{"compound": "Si substituting for Mo at the Σ3 (111)[1-10] symmetric tilt grain boundary in bcc Mo", "system": "1 Si per 0.17 nm² of GB, tension ⊥ GB, 0 K, fixed lateral cell, 30-site bicrystal, min. lateral size 4.5 Å, GB–GB distance 14 Å", "method": "r2SCAN", "remark": "not checked against measurements; usually a few % past an instability", "ideal tensile strength (the highest normal stress) [GPa]": 28.7}
{"compound": "copper (Cu)", "space_group": "Fm-3m", "system": "relaxed [111] tensile loading at a fixed hydrostatic pressure of −2 GPa, stress and strain measured from equilibrium at that pressure", "method": "PBEsol", "remark": "not checked against measurements; in r2SCAN an instability sets in before the peak", "ideal tensile strength (first peak of the true stress) [GPa]": 23.7, "engineering tensile strain at the peak stress [%]": 22.5}
{"compound": "silicon (Si)", "space_group": "Fd-3m", "system": "ordered alloy formed by replacing 1 out of every 16 Si atoms with Mg, charge-neutral Si15Mg cell with F-43m symmetry, under [111] uniaxial tensile stress, remaining stresses zero", "method": "RPBE", "remark": "not checked against measurements; earlier instabilities weren't tested", "ideal tensile strength (first peak of the true stress) [GPa]": 13.3, "engineering tensile strain at the peak stress [%]": 17.5, "change in the ideal tensile strength from the pure host's [%]": -27.6}